Simulation summary

Task: estimate the HSE06 result for substitutional Tc on the Zr site in monoclinic zirconia in P21/c (net magnetization 2 μB (q = -1), 1 μB (q = -2)) (remark: the spin is unsure; the host also self-traps holes; such energies were too low in their lab check).
Answer: vertical emission energy if radiative (hole capture at charge -2) 3.93 eV

Q: What does r2SCAN give for F impurity at the bcc W Σ9 (114)[1-10] symmetric tilt GB (interstitial segregant, 1.17 atoms/nm² of boundary)?
A: The shortest F-W distance is 2.15 Å, the Bader charge of the F solute is -0.82 e and the expansion normal to the boundary, relative to the clean one is 0.06 Å.

Task: estimate the r2SCAN result for substitutional Pd on the N site in tantalum nitride in P-6m2 (remark: not checked against measurements).
Answer: solution energy (against bulk Pd and N2) 10.31 eV

Q: What does HSE06 on r2SCAN geometries give for a Zn atom (bonded to 4 O at 1.88 to 2.05 Å) in amorphous Ga-Zn oxide (Ga:Zn = 1:1) (defect-free, quenched sample 3) (remark: such values missed their lab check; a learned potential made the glass)?
A: The quadrupole coupling C_Q of ⁶⁷Zn is 16.9 MHz.

Q: What does r2SCAN with a full core hole give for an O atom (of a hydroxyl; neighbours In at 2.22 Å (which has 5 O), In at 2.23 Å (5 O), In at 2.23 Å (6 O); H at 1.019 Å; 1.02 Å from the defect) at interstitial H (charge +1; as a hydroxyl; nearest metals Ga at 2.4 Å, In at 2.6 Å, In at 2.6 Å, In at 2.7 Å and In at 2.9 Å) in a-In-Ga-O (cation ratio In:Ga = 1:1) (remark: such values missed their lab check; a learned potential made the glass)?
A: The shift of the onset of the O K-edge absorption (relative to the same atom without the defect) is 1.89 eV and the shift of the centroid of the O K-edge absorption (relative to the same atom without the defect) is 1.20 eV.

Task: estimate the PBEsol ΔSCF on r2SCAN+rVV10 geometries result for a surface Hf atom (bonded to 6 O; 0.8 Å below the adsorbate-free surface's top heavy atom) beside intact adsorbed H2O2 on bare m-HfO2(001) surface (areal coverage of 0.95 per square nanometer) (remark: its lab check passed, but had no case like this; the surface is metastable, as it has a lower form; its calibration, in a metal, may not carry over; at best metastable, as a reacted form is lower; a bond of the surface opens; less sure for a transition metal in a compound).
Answer: core-level Hf 4f7/2 binding energy (from the vacuum level of the adsorbate-free surface, calibrated to one measured line) 21.69 eV

Q: What does rev-vdW-DF2 give for the transition state for diffusion of N into the Si/Ti-terminated C54-TiSi2(131) surface (axes a < b < c, the most weakly bound atom of an adsorbed layer of 5.4 N atoms/nm² (4 per cell), with the others left on the surface, between its most stable site up to 2.15 Å deep and that 2.15 to 4.3 Å deep)?
A: The height of N above the clean surface's top atoms is -2.04 Å, the distance from N to the nearest Si is 1.71 Å, the distance from N to the nearest Ti is 1.86 Å, the distance from N to the nearest other N of the layer is 3.85 Å and the Bader charge of N is -1.74 e.

Task: estimate the rev-vdW-DF2 result for an ordered monolayer of the phosphonic acid C18H39O3P (R-PO(OH)2 → RPO3H* + H*, R = octadecyl, H* on a surface anion) on pristine GaN(10-10) (surface density 4.06 molecules per nm², 2 in each cell) (remark: protons moved, so the layer isn't quite the equation's product).
Answer: number of gauche bonds in the tails 0 per cell, mean number of bonds to the surface 1.5 per molecule and mean bond length from the molecule's O to the surface's Ga 1.85 Å

Q: What does r2SCAN + T-matrix and Boltzmann transport give for substitutional W on the C site in 4H-silicon carbide (4H crystal, +2 charged defects at 1E20 cm^-3, W relaxes away from the C h-site, interstitial-like with an adjacent vacancy, no scattering by free electrons or holes, direction-averaged) (remark: this method missed its lab check on dopants that give free carriers)?
A: The lattice thermal conductivity at 300 K (with only the defect's mass change) is 134 W/(m K).

Q: What does r2SCAN give for the F-43m phase of GaSb with Zn-for-Ga substitution at 6.25% of the Ga positions (doping level 1.1×10²¹ cm⁻³) (periodically repeated neutral impurity, at the pure host's r2SCAN+rVV10 lattice constants, SOC not included) (remark: not checked against measurements)?
A: The Fermi level below the valence band edge (undoped host with as many holes in rigid bands) is 0.388 eV and the density of states at the Fermi level (undoped host with as many holes in rigid bands) is 4.8e+21 per eV per cm³.

Task: estimate the ωB97X-D3(BJ) result for gaseous IrH(CH2CHCH2)I(CO)2.
Answer: dipole moment 4.99 D

Q: What does rev-vdW-DF2//r2SCAN+rVV10 give for the reaction Si2H5* → SiH2* + SiH3* (decomposition of an adsorbed fragment; the group's SiH3 moves to a surface Ge atom that is three or more bonds from its site, and its Si atom bonds to a surface Ge atom that is two bonds from its site) at the two atoms of one dimer (Ge-Si2H5 and Ge-H) on otherwise clean Ge(001)-(2×1) surface (in-plane supercell area 2.56 nm²) (remark: not checked against measurements; a state with two lone dangling bonds may have a lower, spin-polarized form; other bonds change too; the reference surface relaxed to a lower form)?
A: The reaction energy is 0.46 eV.

Q: What does r2SCAN give for Hf migration by the interstitial mechanism in WN in Pm-3m?
A: The Bader charge of Hf (in the lowest state) is 2.10 e, the magnetic moment of Hf (in the lowest state) is 0 μB, the relaxation volume (in the lowest state) is 11.9 Å³ and the shortest Hf-N distance (in the lowest state) is 2.14 Å.

Q: What does r2SCAN+rVV10//rev-vdW-DF2 give for the reaction Ir(cod)(Cp)* → Ir(Cp)* + cod* on Ir(211) (cod: 1,5-cyclooctadiene) (remark: this method puts whole depositions too far uphill; an adsorbate's ring lies on the surface, and has nearly left its metal)?
A: The reaction energy (each species adsorbed separately) is -1.91 eV.

Task: estimate the HSE06 ΔSCF on r2SCAN+rVV10 geometries result for an N atom (in C6H18N3Zr; bonded to 2 C and Zr, and to Si of the surface) of reacted Zr(NMe2)4 (split into C6H18FN3Zr (with F from the slab, on O and Si) and C2H6N (on Si)) on α-cristobalite SiO2(101) with 4.9 F per nm² (coverage 0.61 per nm²) (remark: not checked against measurements; other products may be lower).
Answer: core-level N 1s binding-energy shift (relative to N bonded to 2 C and Zr in gaseous Zr(NMe2)4) 2.40 eV

Q: What does r2SCAN molecular dynamics give for one impact of a neutral 25 eV Ar atom on adsorbate-free Ru(0001) (normal incidence, impact parameters 0.77 Å to top-layer Ru and 1.30 Å to Ru at depth 2.0 Å, slab at 0 K, depth measured from the topmost host atom, positive inward) (remark: one trajectory, not a mean)?
A: The kinetic energy of the slab (at 1.2 fs) is 0.00 eV, the kinetic energy of the slab (at 7.1 fs) is 0.00 eV, the kinetic energy of the slab (at 13 fs) is 0.00 eV, the kinetic energy of the slab (at 19 fs) is 0.01 eV, the kinetic energy of the slab (at 25.5 fs) is 0.46 eV and the kinetic energy of the slab (at 28.6 fs) is 2.57 eV.

Q: What does HSE06 give for the Si-N pair (Si(Ga)–N(As)) in gallium arsenide (charge 0, spin 1/2, about Cs symmetry, nucleus: Si with 1 N at 1.83 Å and 3 As at 2.45 to 2.46 Å, part of the defect and with the most spin) (remark: this charge is never the stable one; probably depends on the cell's size; the isotropic part lacks core polarization)?
A: The isotropic ²⁹Si hyperfine coupling a is -334 MHz and the axial ²⁹Si hyperfine coupling b (A∥ = a + 2b) is -1.80 MHz.

Q: What does DD-RSH-CAM give for Ga on Al's site in rhombohedral LaAlO3 in R-3c?
A: The distance from the Ga atom to its nearest neighbour, O (charge 0) is 1.95 Å and the displacement of the Ga atom from the lattice site (charge 0) is 0.00 Å.

Task: estimate the HSE06-D3(BJ)//r2SCAN+rVV10 result for the reaction I* + H* → HI(g) (recombinative desorption) at an adatom and the nearest rest atom (Ge-I and Sn-H) on otherwise clean germanium(111)-2×2 with adatoms (in-plane supercell area 1.66 nm²) (remark: not checked against measurements).
Answer: reaction energy (to the separated products) 1.45 eV, reaction energy (to the adsorbed products, before desorption) 0.98 eV and desorption energy of the gaseous product 0.47 eV

Q: What does HSE06 on r2SCAN geometries give for an In atom (bonded to 5 O; 3.99 Å from the defect) at an O vacancy holding one H (charge -1; as H on metal; the missing O was bonded to 1 Ga and 2 Zn; nearest metals Zn at 1.6 Å, Ga at 1.6 Å, Zn at 2.6 Å, Zn at 2.7 Å and Zn at 3.4 Å) in amorphous phase of In-Ga-Zn-O with 2:1:1 cation stoichiometry (remark: such values missed their lab check, which had only other elements; a learned potential made the glass; it may ionize in a larger cell; metals trap two of the electrons, and in HSE06 such forms are almost never as stable as charge +1)?
A: The quadrupole coupling C_Q of ¹¹⁵In is -162 MHz.

Task: estimate the LAK on r2SCAN geometries result for an O atom (bonded to 1 In and 2 Ga; 3.84 Å from the defect) at an O vacancy holding one H (charge -1; as H on metal; the missing O was bonded to 1 In, 1 Ga and 1 Zn; nearest metals In at 1.7 Å, Ga at 1.8 Å, Ga at 2.7 Å, Ga at 3.1 Å and In at 3.7 Å) in amorphous In-Ga-Zn oxide (In:Ga:Zn = 3:2:1) (remark: such values missed their lab check; a learned potential made the glass; metals trap two of the electrons, and in HSE06 such forms are almost never as stable as charge +1; includes a lasting rearrangement of the glass).
Answer: quadrupole coupling C_Q of ¹⁷O 5.60 MHz

Task: estimate the optB88-vdW on rev-vdW-DF2 geometries result for an ordered monolayer of the amine C6H7N (R-NH2 → RNH2*, R = phenyl) on adsorbate-free Au(111) surface (remark: not checked against measurements; without the herringbone reconstruction; a small difference, which magnifies errors; at one density or more, not every molecule is bonded to the surface).
Answer: reaction energy per added molecule (on going from 3.43 to 3.92 per nm², negative if favourable) -1.8 eV

Q: What does HSE06 give for a Ta vacancy in a stack of amorphous SiO2 between TaN(001) electrodes with 4.0 more O per nm² (electrode surface layer at interface 1, local coordination 5×N + 1×O, areal concentration 8.0×10¹³ cm⁻²) (remark: one site in one model; includes another atom's leaving its site; only its sign was checked against measurements)?
A: The shift of the electron barrier (positive if the effective work function rises) is -0.08 eV.

Task: estimate the PBEsol result for Ta-for-Al substitution at the Σ5 (310)[001] symmetric tilt grain boundary in IrAl of CsCl type (one solute per 0.85 nm² of boundary area) (remark: not checked against measurements).
Answer: Rice-Wang change in the work of separation per solute atom (negative if embrittling) (solute left where the cleavage finds it) 1.01 eV